Computed values

Crystal; Symmetry; Method; Result
orthorhombic Sn3AlTi2; #38; r²SCAN; "number of electrons in occupied 5p states per Sn atom 2.8; mean energy of the filled tin 5p states measured from the Fermi level -3.45 eV"
monoclinic CuGdKO3; #12; r²SCAN shifted to the HSE06 gap; "n (λ = 589 nm, E at 3° to c) 1.85; refractive index at 589 nm nearly normal to the bc plane 2.03; refractive index n along [010] at λ = 589 nm 2.62"
trigonal Ga3AgSc2; #156; r²SCAN; formation energy from the elements -0.56 eV/atom
tetragonal Ga3In4ZnBa2; #115; r²SCAN; "number of electrons in occupied 5p states per In atom 2.3; mean energy of the filled indium 5p states measured from the Fermi level -2.88 eV; number of electrons in occupied 4s states per Ga atom 1.2; mean energy of the filled gallium 4s states measured from the Fermi level -6.32 eV; number of electrons in occupied 4p states per Ga atom 2.4; mean energy of the filled gallium 4p states measured from the Fermi level -2.80 eV"
Y4Sb2AsSe; P2/m; r²SCAN+rVV10; "shortest Y–As bond length 2.91 Å; shortest Y–Se bond length 2.96 Å; shortest Y–Sb bond length 3.02 Å"
orthorhombic Ti2ZrTe; #63; r²SCAN; "rigidity modulus 56.2 GPa; Young's modulus 146 GPa; Poisson's coefficient ν 0.30; theoretical density 6.56 g/cc; bulk modulus 120 GPa; Ranganathan–Ostoja-Starzewski anisotropy index 0.31"
hexagonal Sn2Sc6Ge; #189; r²SCAN; "Im ε_inter at ħω = 0.5 eV 31; Im ε_inter at ħω = 0.75 eV 21; Im ε_inter at ħω = 1 eV 16; Im ε_inter at ħω = 1.25 eV 15; Im ε_inter at ħω = 1.5 eV 17; Im ε_inter at ħω = 2 eV 17"
tetragonal CoYSrO4; #107; r²SCAN+U; "C11 363 GPa; C12 50.6 GPa; C13 93.6 GPa; C33 343 GPa; C44 94.9 GPa; C66 82.9 GPa"
orthorhombic CoMn3; #71; r²SCAN; "shortest Mn–Co bond length 2.53 Å; closest Mn–Mn contact distance 2.57 Å"
tetragonal Lu2Ba3O5S; #123; HSE06; theoretical band gap E_g 3.94 eV
monoclinic SbBrO2F6; #13; r²SCAN+rVV10; "electric field gradient V_zz at Sb 1.28 ×10²¹ V/m²; (V_xx − V_yy)/V_zz at the Sb site 0.64; Sb NQCC (absolute value) 16.8 MHz; highest zero-field quadrupole resonance frequency of the Sb nuclei 4.72 MHz; electric field gradient V_zz at Br -30.6 ×10²¹ V/m²; (V_xx − V_yy)/V_zz at the Br site 0.42"
La2Ni4In3; Cmce; r²SCAN; bulk resistivity times mean free path along the axis where the product is largest 33.5 ×10⁻¹⁶ Ω m²